DFT results

With EAM (force field), we obtain for CoNiAg (space group #44) (lattice parameters set to CoNiCu values) a frequency of the lowest Γ-point optical mode (negative values denote imaginary frequencies) of 161.4 cm^-1.
Calculations on TiAg (space group #51) ((010) biaxial strain, ε = +2.4%) with HSE03 yield a mean density of states in a window of roughly ±0.2 eV centred on E_F of 0.664 states/eV per atom, a spin polarisation near the Fermi level of -3.54 %, a maximum local spin moment of 1.292 μB and an average in-plane stress (tensile positive) of 4.074 GPa.
With TASK, we obtain for inverse Heusler Ti2CoSi a calculated energy band gap of 0.17 eV.
With TM, we obtain for Ta2NbAsP2 (space group #38) a calculated energy band gap of 0.00 eV.